Computed values

ordered AlAs0.2Sb0.8 (space group Imm2) (at a pressure of 1 GPa) was studied in DFT-r2SCAN, where its longest center-to-vertex distance in the Sb coordination polyhedron equals 2.665 Å and its volumetric change equals -1.625 %.
Within DFT-r2SCAN, AlCW2 (space group P6_3/mmc) (lattice fixed to that of Ti2AlC) is found to have a basal-plane resistivity due to electron-phonon scattering at room temperature of 33.95 uOhm cm, a 300 K lattice-scattering resistivity along c of 66.16 uOhm cm, an electron-phonon coupling strength λ of 0.899 and an electronic mean free path at room temperature of 2.936 nm.
ordered Mg0.5Hg0.5Te (space group P-4m2) (biaxially strained by +1% in the (001) plane) was studied in vdW-DF-cx, where its calculated minimum direct energy gap equals 0.579 eV.
BaCoRhSb2 (space group I-4m2) was studied in PET-OMat-S (machine-learned potential), where its single-crystal elastic constant C44 equals 24.55 GPa, its ν_VRH equals 0.328, its isotropic aggregate VP equals 3.065 km s⁻¹, its vt (polycrystal) equals 1.550 km s⁻¹ and its Debye characteristic temperature from elastic data equals 177.7 K.